Computed values

Calculations on tetrakis(dimethylamido)molybdenum adsorbed on a full inhibitor layer of (dimethylamino)trimethylsilane (bound by SiMe3(NMe2) + H* → SiC3H9* + C2H7N; 2.8 per nm²), less one molecule per cell, on amorphous SiO2 with 4.1 OH per nm² (1.45 nm² cell) with rev-vdW-DF2//r2SCAN+rVV10 (remark: not checked against measurements; one patch of a glass that a learned potential made; the slab has a lower form) yield a molecular adsorption energy (negative if bound) of -0.55 eV. With r2SCAN+rVV10, we obtain for isopropoxodimethylaluminium adsorbed on a full inhibitor layer of (dimethylamino)trimethylsilane (bound by SiMe3(NMe2) + H* → SiC3H9* + C2H7N; 2.7 per nm²), less one molecule per cell, on amorphous Al$_2$O$_3$ film surface with an areal OH density of 7.2/nm² (lateral cell area: 1.11 nm²) (remark: not checked against measurements; one patch of a glass that a learned potential made; the slab has a lower form) a molecular adsorption energy (negative if bound) of -2.40 eV. Calculations on dichlorobis(cyclopentadienyl)hafnium adsorbed on a full inhibitor layer of acetic acid (bound by AcOH + OH* → C2H3O2* + H2O; 6.7 per nm²), less one molecule per cell, on amorphous HfO$_2$ film surface with an areal OH density of 6.7/nm² (lateral cell area: 1.19 nm²) with r2SCAN+rVV10 (remark: not checked against measurements; a better pose may have been missed; one patch of a glass that a learned potential made) yield a molecular adsorption energy (negative if bound) of -0.76 eV. Calculations on bis(ethylcyclopentadienyl)ruthenium adsorbed on a full inhibitor layer of CF3COOH (bound by CF3COOH → C2O2F3* + ½ H2; 6.1 per nm²) on clean (111) facet of Cu (lateral cell area: 1.48 nm²) with optB88-vdW//r2SCAN+rVV10 (remark: not checked against measurements; the adsorbed precursor is ionized, so this holds only at about one per cell) yield a molecular adsorption energy (negative if bound) of -1.23 eV. Calculations on (1-ethyl-1,4-cyclohexadiene)(ethylbenzene)ruthenium adsorbed on a full inhibitor layer of butylphosphonic acid (bound by BuPO3H2 → PC4H10O3* + ½ H2; 5.6 per nm²) on TiN (100), bare (lateral cell area: 1.78 nm²) with rev-vdW-DF2//r2SCAN+rVV10 (remark: not checked against measurements; its electronic state is in doubt) yield a molecular adsorption energy (negative if bound) of -0.45 eV. Calculations on bis(ethylcyclopentadienyl)ruthenium adsorbed on a full inhibitor layer of acetic acid (bound by AcOH → C2H3O2* + ½ H2; 7.6 per nm²) on clean (0001) facet of Ru (lateral cell area: 1.57 nm²) with rev-vdW-DF2//r2SCAN+rVV10 (remark: not checked against measurements) yield a molecular adsorption energy (negative if bound) of -0.42 eV. Calculations on bis(2,4-dimethylpentadienyl)ruthenium adsorbed on bare Mo(110) (1.12 nm² cell) with r2SCAN+rVV10 (remark: the adsorbed molecule has a nearly broken bond) yield a molecular adsorption energy (negative if bound) of -4.78 eV. Calculations on PCl3 adsorbed on bare (100)-oriented Si surface reconstructed into a p(2×2) pattern of tilted dimers (lateral cell area: 1.18 nm²) with rev-vdW-DF2//r2SCAN+rVV10 (remark: this method missed its lab check on desorption) yield a molecular adsorption energy (negative if bound) of -0.92 eV. With ωB97M-V//r2SCAN+rVV10, we obtain for tricarbonyl(trimethylenemethane)ruthenium adsorbed on a full inhibitor layer of (dimethylamino)trimethylsilane (bound by SiMe3(NMe2) + H* → SiC3H9* + C2H7N; 3.9 per nm²) on amorphous Ta$_2$O$_5$ film surface with an areal OH density of 4.7/nm² (lateral cell area: 1.27 nm²) (remark: not checked against measurements; one patch of a glass that a learned potential made; the slab has a lower form) a molecular adsorption energy (negative if bound) of -0.62 eV. With r2SCAN+rVV10, we obtain for HfCl4 adsorbed on a full inhibitor layer of acetic acid (bound by AcOH → C2H3O2* + ½ H2; 6.8 per nm²) on bare Co(0001) (1.47 nm² cell) (remark: not checked against measurements) a molecular adsorption energy (negative if bound) of -0.36 eV. With rev-vdW-DF2//r2SCAN+rVV10, we obtain for aniline adsorbed on clean (110) facet of W (lateral cell area: 1.13 nm²) (remark: this method missed its lab check on desorption) a molecular adsorption energy (negative if bound) of -3.20 eV. With optB88-vdW//r2SCAN+rVV10, we obtain for GeH4 adsorbed on Ge(100)-(2×1), with one H on each dimer atom (1.28 nm² cell) (remark: not checked against measurements) a molecular adsorption energy (negative if bound) of -0.27 eV. With ωB97M-V//r2SCAN+rVV10, we obtain for trimethoxy(propyl)silane adsorbed on amorphous Si$_3$N$_4$ surface with 4.3 NH$_2$ nm⁻² and 4.3 NH nm⁻² (lateral cell area: 1.16 nm²) (remark: not checked against measurements; one patch of a glass that a learned potential made; the slab has a lower form) a molecular adsorption energy (negative if bound) of -1.02 eV. With optB88-vdW//r2SCAN+rVV10, we obtain for MoO2Cl2 adsorbed on a full inhibitor layer of butylphosphonic acid (bound by BuPO3H2 + OH* → PC4H10O3* + H2O; 3.4 per nm²), less one molecule per cell, on amorphous MoO$_3$ with an OH density of 4.1 nm⁻², as a model of native Mo oxide (lateral cell area: 1.46 nm²) (remark: not checked against measurements; one patch of a glass that a learned potential made; the reference layer relaxed to a lower form) a molecular adsorption energy (negative if bound) of -0.80 eV. With HSE06-D3(BJ)//r2SCAN+rVV10, we obtain for aniline adsorbed on Cu$_2$O(100) with 5.6 bridging OH/nm² (model of native copper oxide) (lateral cell area: 1.43 nm²) (remark: not checked against measurements) a molecular adsorption energy (negative if bound) of -0.97 eV. Calculations on MoCl5 adsorbed on a full inhibitor layer of (dimethylamino)trimethylsilane (bound by SiMe3(NMe2) + H* → SiC3H9* + C2H7N; 3.0 per nm²), less one molecule per cell, on hydroxylated m-ZrO$_2$(-111) with 4.5 bridging OH/nm² (lateral cell area: 1.33 nm²) with rev-vdW-DF2//r2SCAN+rVV10 (remark: not checked against measurements; includes a rearrangement of the surface) yield a molecular adsorption energy (negative if bound) of -1.67 eV.